Computed values

formula; space group; theory; min. Mo–1NN distance [Å]; first-shell Mo bond distance (max.) [Å]
Mo4SSe7; Cm; PBE+D3(BJ); 2.402; 2.535
MoV3O8; Cm; r2SCAN; 1.923; 2.163